DFT results

We ran PET-OMat-S (machine-learned potential) on bromine substituting for sulfur (BrS) (next to 3 Cd and 1 Mg) in MgCd2S2Se in No. 8 ((11-20) biaxial strain ε∥ = -2.4% (ordered-cell indexing), 1 of 8 sublattice sites) and found that its substitution energy E_sub is 0.6 eV.